hexagonal AlTaTiN(11-20) surface [P-6m2], slab thickness = 6.0 Å
functional: HSE12s+SOC
work function: 3.53 eV

In4AuRh, thin film exposing the (101) face, ~7 Å thick ({111} of the parent cubic lattice), outermost In replaced by Al
functional: DFT (r2SCAN)
work function: 4.13 eV

Ta3WRu2 [P4/mmm], (101) surface, 9.0 Å film
functional: DFT (PBEsol)
work function: 4.36 eV

cubic Ir3W(111) surface [Pm-3m], slab thickness = 6.7 Å
functional: WC
work function: 5.43 eV